Simulation summary

Q: What does PBEsol + Boltzmann transport with a constant mean free path give for EuGe2-type barium disilicide (structure optimized with r2SCAN) (remark: the same calculation in r2SCAN missed its lab check)?
A: The 295 K ordinary Hall coeff. (low field, B along a, − for electrons, + for holes) is 0.345 ×10⁻¹⁰ m³/C, the R<sub>H</sub> (ordinary, B → 0, B ∥ c, T = 295 K, negative if electron-like) is -1.28 ×10⁻¹⁰ m³/C and the direction-averaged initial slope dρ_H/dB of the ordinary Hall resistivity at 295 K (negative if electron-like) is -0.196 ×10⁻¹⁰ m³/C.

Task: estimate the r²SCAN+rVV10 result for wurtzite GaN with 8.33% Zn and 8.33% Si on the cation sublattice (fully relaxed Ga<sub>40</sub>Zn<sub>4</sub>Si<sub>4</sub>N<sub>48</sub> supercell, one special quasi-random structure).
Answer: average Bader charge of Ga 1.67 e, average Bader charge of Zn 1.12 e, average Bader charge of Si 3.13 e and average Bader charge of N -1.75 e

Task: estimate the r²SCAN+rVV10 result for BuPO3H2 adsorbed on Ru(0001), with a full layer of H in fcc hollows (intact molecule, surface coverage 0.63 nm^-2).
Answer: slab deformation energy 0.06 eV, adsorbate deformation energy 0.04 eV, adsorbate-surface interaction energy relative to the deformed fragments -0.93 eV and dispersion component of the adsorption energy from the nonlocal correlation functional -0.57 eV

Task: estimate the HSE06 result for an N atom (bonded to 1 H at 1.01 Å and 2 Ge at 1.79 to 1.80 Å; 2.4 Å into the amorphous GeO2 from the interface) in a stack of model of the nitrided Ge(001)–GeO<sub>2</sub> interface (remark: one small model of the interface).
Answer: ground-state N partial charge from intrinsic atomic orbitals -0.98 e

Task: estimate the HSE06 result for an O vacancy near the SiO<sub>2</sub>/Si(001) interface (model 2) (0.2 Å from interface 1 in a-SiO<sub>2</sub>, coordinated by 2 Si) (remark: one site in one model; one charge is only metastable; not converged with the cell's size; this method missed its lab check).
Answer: vertical charge transition level above the Si VBM (charge +2 → +1) 0.08 eV, Franck-Condon relaxation energy in charge state +1 after the vertical transition from +2 0.31 eV and configuration-coordinate difference ΔQ between the +2 and +1 charge states 2.6 amu^½ Å

Q: What does r²SCAN+rVV10 give for polar orthorhombic (Pca21) HfO2 with Al on 6.25% of the cation sites and Ta on 6.25% of the cation sites ((001) film at -2% biaxial strain, one quasi-random Hf28Al2Ta2O64 cell)?
A: The effective coordination number around Al is 5.2, the mean Al bond length is 1.917 angstrom, the effective coordination number around Hf is 6.8, the mean Hf bond length is 2.112 angstrom, the effective coordination number around Ta is 6.6 and the mean Ta bond length is 2.029 angstrom.

Q: What does HSE06 on r²SCAN geometries give for an O atom (bonded to 2 Ga and 1 Zn; 3.17 Å from the defect) at an O vacancy (charge +2; the missing O was bonded to 1 In, 1 Ga and 2 Zn; nearest metals Ga at 2.4 Å, In at 2.5 Å, Zn at 2.5 Å, Zn at 2.8 Å and Ga at 3.2 Å) in amorphous InGaZnO<sub>4</sub> with a low mass density of 5.53 g cm⁻³ (remark: such values missed their lab check; a learned potential made the glass)?
A: The electric quadrupole coupling constant C_Q of the O-17 nucleus is 5.38 MHz.

Task: estimate the r2SCAN result for a W interstitial in α-alumina (lowest-energy structure taken separately for each charge) (remark: the supercell may bias an open shell's anisotropy; not checked against measurements).
Answer: change in formation energy per unit tensile biaxial strain in the (001) plane for charge state +2 with the Fermi level at the valence band maximum -340 meV/% and strain sensitivity of the charged-state formation energy at the VBM, q = +2, uniaxial tensile stress along [100], signed per unit tensile strain -120 meV/%

Q: What does r²SCAN+rVV10//rev-vdW-DF2 give for CH<sub>3</sub>CHNCH<sub>3</sub> on Ni/Si-terminated NiSi(111) (remark: the same calculation in rev-vdW-DF2 missed its lab check on binding energies)?
A: The harmonic ΔG<sub>ads</sub> at 200 °C, 10 Pa is -1.07 eV, the harmonic ΔG<sub>ads</sub> at 300 °C, 10 Pa is -0.77 eV and the harmonic ΔG<sub>ads</sub> at 400 °C, 10 Pa is -0.49 eV.

Q: What does r²SCAN+rVV10 give for wurtzite ZnO doped with 25% Sr on the cation sites (fully relaxed, one Zn<sub>36</sub>Sr<sub>12</sub>O<sub>48</sub> SQS, lowest unconstrained polarization switching pathway found for 48 f.u.) (remark: not checked against measurements)?
A: The barrier height for polarization switching is 37.7 meV per formula unit.

Task: estimate the r²SCAN+rVV10 result for AlMe2Cl adsorbed on a free monolayer of WS2 (coverage 0.72 per nm², intact).
Answer: total Bader charge summed over the adsorbate atoms, net of nuclear charge 0.01 e and vacuum level shift upon adsorption 0.33 eV

Task: estimate the r²SCAN + T-matrix and Boltzmann transport result for W on C's site in 4H-SiC (P63mc) (4H polytype, hexagonal (h) C site, neutral, W relaxed off the site, like an interstitial beside a vacancy, 1e20 defects/cm³, averaged over directions) (remark: this method missed its lab check).
Answer: phonon thermal conductivity degradation (T = 300 K) 76 % and added lattice thermal resistivity Δ(1/κ<sub>L</sub>) at 300 K 7.6 m K/kW

Task: estimate the transition-state theory on rev-vdW-DF2//r²SCAN+rVV10 (no better than guessing on published processes) result for the initial uptake of (cyclopentadienyl)trimethoxohafnium with no inhibitor on TiN(111), with a full layer of O in the places of the next N, and H on one O in three versus amorphous SiO2 with 4.1 OH per nm² (precursor at 10 Pa) (remark: this method missed its lab check on sticking probabilities; first steps on ideal surfaces, not a film's selectivity; one patch of a glass that a learned potential made; the slab has a lower form; this approach missed its lab check on selectivity; uptake on oxidised TiN may be too high).
Answer: log₁₀ of the uptake-rate ratio of oxidized TiN to SiO<sub>2</sub> at 150 °C 0.0, log₁₀ of the uptake-rate ratio of oxidized TiN to SiO<sub>2</sub> at 250 °C 0.3 and log₁₀ of the uptake-rate ratio of oxidized TiN to SiO<sub>2</sub> at 350 °C 1.6

Q: What does r2SCAN give for an O atom (bonded to 3 In and 1 Zn; 2.34 Å from the defect) at an O vacancy holding one H (charge -1; as H on metal; the missing O was bonded to 3 In and 1 Ga; nearest metals Ga at 1.6 Å, In at 1.7 Å, In at 2.3 Å, In at 2.5 Å and Ga at 3.7 Å) in amorphous 3:2:1 indium-gallium-zinc oxide (remark: not checked against measurements; a learned potential made the glass; it may ionize in a larger cell; metals trap two of the electrons, and in HSE06 such forms are almost never as stable as charge +1; without the cell's charged background, about 0.2 eV higher per unit of positive charge; with the core hole its sign may differ)?
A: The initial-state contribution to the O 1s binding energy shift from the average over O atoms in the defect-free film is -0.17 eV and the initial-state O 1s core-level shift (CLS) from the same atom's binding energy in the pristine structure is -0.13 eV.

Task: estimate the HSE06 result for a Be-site vacancy complexed with a H interstitial in alpha-beryllium oxide (lowest-energy structure taken separately for each charge) (remark: not checked against measurements).
Answer: relaxation volume ΔV<sub>rel</sub> of the 0 charge state 2.6 Å^3, strain derivative of the formation energy in charge state 0 under tensile biaxial strain in the (001) plane -77 meV/%, dE_f/dε for uniaxial stress ∥ [100] (ε > 0 in tension, q = 0, min. over orientations) -45 meV/% and strain sensitivity of the defect formation energy under [100] uniaxial tensile stress, signed maximum over orientations (q = 0) -21 meV/%

Task: estimate the r²SCAN on r²SCAN+rVV10 geometries result for reacted O3 (split into O2 (on Hf) and O (on Hf and O)) on bare (001) surface of monoclinic HfO<sub>2</sub> (surface coverage 0.95 nm⁻²) (remark: the surface is metastable, as it has a lower form; other products may be lower).
Answer: change in the vacuum energy level from the adsorbate-free to the adsorbate-covered surface 0.32 eV